{"formula": "In4Al3GaN8", "sg": "Pm, monoclinic", "xc": "PBEsol", "remark": "doubtful: it includes the strain energy of another functional's geometry", "ΔH_mix relative to InGaN2 (Pm) and InAlN2 (Pm) [meV per atom]": -3.193}